Calculated properties

formula  space group  system  method  remark  result
GaSb  F-43m  under a constant hydrostatic tension of 2 GPa, in tension along [100], other stresses relaxed, stress and strain counted from the hydrostatic state  r²SCAN  -  strain enthalpy (at 15% tensile strain) 123.6 meV/atom; strain enthalpy (at 17.5% tensile strain) 164.6 meV/atom; strain enthalpy (at 20% tensile strain) 209.5 meV/atom; strain enthalpy (at 22.5% tensile strain) 257.4 meV/atom; strain enthalpy (at 25% tensile strain) 307.1 meV/atom; strain enthalpy (at 27.5% tensile strain) 358.3 meV/atom
β-phase ZrF4(100) with a single added ZrF4 unit  -  ligand transfer F* + AlCl3 → Cl* + AlFCl2, which hands Cl to the added Zr atom (originally bonded to 6 F), simulation cell with a 1.54 nm² cross-section parallel to the surface  HSE06-D3(BJ)//r²SCAN+rVV10  not checked against measurements  adsorption energy before reaction (negative if bound) -1.85 eV; reaction energy (from the separated reactants to the separated products) 0.02 eV; reaction energy (from the separated reactants to the adsorbed products, before desorption) -1.18 eV; desorption energy of the gaseous product 1.19 eV
HfZrO4 (hafnium zirconium oxide)  No. 7  La_Hf-Si_Hf associate, polar orthorhombic phase, Hf and Zr in alternate (001) planes, charge 0, spin 1/2, about C1 symmetry, nucleus: La with 8 O at 2.32 to 2.91 Å, part of the defect, 4.56 Å from the atom with the most spin  r²SCAN on HSE06 geometries  a lower, rearranged state exists; the isotropic part lacks core polarization  isotropic ¹³⁹La hyperfine coupling a 36.2 MHz; axial ¹³⁹La hyperfine coupling b (A∥ = a + 2b) 9.79 MHz
lone indium adatom on monolayer WSe2  -  -  transition-state theory on HSE06//r²SCAN+rVV10 with r²SCAN+rVV10's prefactor  the same calculation in r2SCAN+rVV10 missed its lab check on barriers; only a scale, as the barrier is under 3 kT  rate per path of hopping in the easiest direction (25 °C) 7.6e+10 s⁻¹; rate per path of hopping in the easiest direction (100 °C) 1.3e+11 s⁻¹; rate per path of hopping in the easiest direction (250 °C) 2.3e+11 s⁻¹; rate per path of hopping in the easiest direction (400 °C) 3.2e+11 s⁻¹
hafnon (HfSiO4)  -  F_O-Y_Hf associate, charge state 0  r²SCAN  -  Bader charge of O (mean over 2 atoms 3.3 Å from the defect's centre) -1.48 e; Bader charge of O (mean over 3 atoms 3.5 Å from the defect's centre) -1.49 e
elementary step SiI2* → SiI* + I* on the Si-terminated (210) surface of HfSi (cell with b < c < a)  -  -  harmonic transition-state theory on RPBE//rev-vdW-DF2  -  log10 of the forward rate constant in s⁻¹ (200 °C) 10.3; log10 of the forward rate constant in s⁻¹ (300 °C) 10.7; log10 of the forward rate constant in s⁻¹ (400 °C) 11.0; log10 of the backward rate constant in s⁻¹ (300 °C, per site at unit coverages) 9.8; log10 of the reaction probability per collision from the gas (300 °C) 0.0
Si0.5Ge0.5(100)-(2×1), with one H on each dimer atom, then modified (added HF: 4.9 per nm²)  -  recoil ejection of H from the surface, kick along the outward normal to the H atom, which has 1 H-Ge bond to the surface and lies 0.91 Å below the highest atom, 1.22 nm² cell at 0 K, one trajectory after a recoil of 3.967 eV  r²SCAN molecular dynamics  -  magnetic moment within the H's atomic spheres (at 2 fs) 0.00 μB; magnetic moment within the H's atomic spheres (at 4.31 fs) 0.00 μB; magnetic moment within the H's atomic spheres (at 7.27 fs) 0.26 μB; magnetic moment within the H's atomic spheres (at 11.77 fs) 0.34 μB; magnetic moment within the H's atomic spheres (at 17.25 fs) 0.37 μB
monoclinic HfO2  -  Nb_Hf-N_i associate, charge +1, spin 1/2, about C1 symmetry, nucleus: O with 4 Hf at 2.13 to 2.29 Å, 2.79 Å from the atom with the most spin  HSE06  this charge is never the stable one  principal ¹⁷O hyperfine value (smallest in size) -3.40 MHz; principal ¹⁷O hyperfine value (middle in size) -3.45 MHz; principal ¹⁷O hyperfine value (largest in size) -9.94 MHz; core-polarization part of the isotropic ¹⁷O hyperfine coupling 1.51 MHz